Co2Pd2Cu3 in Imm2, #44
functional: DFT (r2SCAN)
volume: 12.6 Å³/atom

Ti3Mg5 in Pmmm
functional: DFT-PBEsol
density of states within about 0.2 eV of the Fermi level: 0.985 states/eV per atom
spin polarisation near the Fermi level: -2.98 %
largest spin moment on one atom: 0.575 μB